Simulation summary

At the DFT-PBE level, the point defect F_O (next to 1 Ta) in YScTa2O8 (No. 3) (1 out of 16) shows a M_tot per cell of 1 μB and a maximum local spin moment of 0.449 μB.
According to DFT-r2SCAN, the point defect V_Ga⁰ (next to 3 As and 1 P) in In3Ga2P3As2 (No. 8) (supercell size: 30 atoms) has a M_tot per cell of 1.002 μB and a maximum local spin moment of 0.279 μB.
According to DFT-PBE, a neutral Sr vacancy in Sr2TiSnO6 (I4/m) (30-atom cell) (remark: doubtful: the moment doesn't fit the electron count, so bands are partly filled on this k-mesh) has a M_tot per cell of 0.801 μB and a maximum local spin moment of 0.063 μB.
According to DFT-PBEsol, the point defect Ga_Hf in GeHfO4 (No. 216) (1 out of 4) has a M_tot per cell of 1 μB and a maximum local spin moment of 0.179 μB.
According to DFT (LDA), the point defect Mg_Ag in Rb2AgSb (No. 63) (with 25% magnesium) (remark: doubtful) has a M_tot per cell of 0.004 μB and a maximum local spin moment of 0.000 μB.
According to PBE0, C substituting for P (site 3 of 6) in InAl5P6 (P3m1) (4.17% C) (remark: doubtful) has a M_tot per cell of 0.000 μB and a maximum local spin moment of 0.000 μB.
According to r²SCAN+rVV10, the point defect V_Ga⁰ (4-fold site) in monoclinic Ga2O3 (supercell size: 30 atoms) has a M_tot per cell of 3 μB and a maximum local spin moment of 0.770 μB.
According to HSEsol, Sn substituting for Al (site 4 of 4) in Al4Se3S (P3m1) (6.25% Sn) (remark: doubtful) has a M_tot per cell of 0.000 μB and a maximum local spin moment of 0.000 μB.